First-principles data

Q: What does rev-vdW-DF2 give for Mo(NH)(CO)2 adsorbed on the Mo/N-terminated (001) surface of β-Mo2N (remark: this method missed its lab check)?
A: The formation energy relative to Mo(s), CH4(g), H2O(g), NH3(g) and H2(g) is 2.12 eV.

Q: What does r2SCAN give for an O atom (bonded to 4 Zn; 2.97 Å from the defect) at an O vacancy holding one H (charge +1; as H on metal; the missing O was bonded to 4 Zn; nearest metals Zn at 1.8 Å, Zn at 1.8 Å, Zn at 2.4 Å, Zn at 2.9 Å and Zn at 3.1 Å) in a-In-Zn-O (cation ratio In:Zn = 1:5) (remark: such values missed their lab check; a learned potential made the glass; the sign means little, as η is near 1)?
A: The oxygen-17 quadrupolar coupling C_Q is -1.76 MHz and the η (EFG) is 0.97.

Q: What does r2SCAN + defect scattering theory give for the P_{Rh} defect in cubic metallic rhodium (Rh) (space group Fm-3m)?
A: The residual resistivity per atomic percent in the dilute limit is 3.74 μΩ cm per at.%.

Q: What does ωB97X-D3(BJ) give for gaseous NiOCl (name: chlorooxonickel)?
A: The distance between Ni and O is 1.634 angstrom, the distance between Ni and Cl is 2.097 angstrom and the angle between the Ni–Cl and Ni–O bonds is 180 deg.